Calculated properties

a (010)-oriented CuAuSb surface (Pmm2, no. 25) (6.3-Å-thick slab) was studied in GGA-PBEsol, where its density of electronic states g(E) within roughly 0.2 eV on either side of the Fermi level equals 0.530 states/eV per atom.